{"formula": "Li2SrAsH", "sg": "No. 63", "xc": "SG4", "average volume per atom [Å^3/atom]": 16.7}
{"formula": "MnPd5Bi", "sg": "No. 123", "case": "neutral Mn_Bi defect, supercell of 28 atoms", "xc": "PBEsol+DMFT", "largest lasting magnetic moment of any d shell in the paramagnetic regime [μ_B]": 4.311, "largest instantaneous d-shell moment m_inst [μ_B]": 4.369}